Calculated properties

## hydroxylated α-cristobalite SiO2(101) with 4.9 single silanols per nm², reaction O-Hf(NEtMe)3* + H2O + H2O → O-Hf(NEtMe)2(OH)* + HNEtMe + H2O (co-reactant's ligand exchange; following O-H* + Hf(NEtMe)4 → O-Hf(NEtMe)3* + HNEtMe; the grafted Hf is bonded to one O and one OH of the surface), 1.63 nm² surface cell
HSE06-D3(BJ)//r2SCAN+rVV10 results
remark: not checked against measurements
co-adsorption energy of both molecules before reaction (negative if bound): -1.25 eV
reaction energy (from the separated reactants to the separated products): -0.35 eV
reaction energy (from the separated reactants to the separated products, at the best site found): -0.59 eV
reaction energy (from the separated reactants to the adsorbed products, before desorption): -1.42 eV
desorption energy of both gaseous products: 1.07 eV

## silicon (111) with a full monolayer of CH3, one on each top-layer atom, etch step (*Si)3Si(CH3) + H2O(g) + H2O(g) → (*Si)3Si(OH) + CH4(g) + H2O(g) (H2O replacing CH3, with a second H2O as the proton's relay), 1.15 nm² surface cell
RPBE//r2SCAN+rVV10 results
remark: not checked against measurements
co-adsorption energy of both molecules before reaction (negative if bound): -0.09 eV
reaction energy (from the separated reactants to the separated products): -1.05 eV
reaction energy (from the separated reactants to the adsorbed products, before desorption): -1.00 eV
desorption energy of both gaseous products: -0.04 eV

## hydrogen-terminated germanium (111) with one Ge-H bond per top-layer atom, etch step (*Ge)3GeH + H2O(g) + H2O(g) → (*Ge)2GeH(OH) + *GeH + H2O(g) (H2O breaking the Ge-Ge back bond, with a second H2O as the proton's relay), 1.25 nm² surface cell
RPBE//r2SCAN+rVV10 results
remark: not checked against measurements
co-adsorption energy of both molecules before reaction (negative if bound): 0.03 eV
reaction energy (from the separated reactants to the separated products): 1.34 eV
reaction energy (from the separated reactants to the adsorbed products, before desorption): 1.34 eV
desorption energy of the gaseous product: 0.01 eV

## β-Si3N4(0001) with a mixed termination of 6.0 NH and 6.0 F per nm², etch step (*N)2(*NH)SiF + HF(g) + H2O(g) → (*N)2SiF2···*NH2 + H2O(g) (HF adding across the Si-N back bond (to *NH), with H2O as the proton's relay), 1.50 nm² surface cell
HSE06-D3(BJ)//r2SCAN+rVV10 results
remark: not checked against measurements
co-adsorption energy of both molecules before reaction (negative if bound): -0.91 eV
reaction energy (from the separated reactants to the separated products): 0.32 eV
reaction energy (from the separated reactants to the adsorbed products, before desorption): 0.06 eV
desorption energy of the gaseous product: 0.25 eV

## Si0.5Ge0.5(100)-(2×1), with one H on each dimer atom, etch step (*Ge)(*GeH)(*Si)Si(OH) + H2O(g) + H2O(g) → (*GeH)(*Si)Si(OH)2 + *GeH + H2O(g) (H2O breaking the Si-Ge back bond, with a second H2O as the proton's relay), at the Si that starts bonded to O at 1.66, Si at 2.36, Ge at 2.40 and Ge at 2.47 Å, whose 2.40 Å bond breaks, 1.22 nm² cell
HSE06-D3(BJ)//r2SCAN+rVV10 results
remark: not checked against measurements; one random arrangement of the alloy
co-adsorption energy of both molecules before reaction (negative if bound): -0.90 eV
reaction energy (from the separated reactants to the separated products): -0.05 eV
reaction energy (from the separated reactants to the separated products, at the best site found): -0.10 eV
reaction energy (from the separated reactants to the adsorbed products, before desorption): -0.44 eV
desorption energy of the gaseous product: 0.39 eV